Computed values

An O atom (bonded to 1 Ga and 2 Zn; 3.56 Å from the defect) at interstitial H (charge -1; as H on metal; nearest metals Zn at 1.6 Å, Zn at 1.8 Å, Zn at 3.3 Å, Ga at 3.4 Å and Ga at 3.7 Å) in low-density amorphous structure of InGaZnO$_4$ at 5.24 grams per cubic centimetre was studied in LAK on r2SCAN geometries (remark: such values missed their lab check; a learned potential made the glass; usually not the lowest form at this charge; the sign means little, as η is near 1), where its quadrupole coupling C_Q of ¹⁷O equals 3.75 MHz.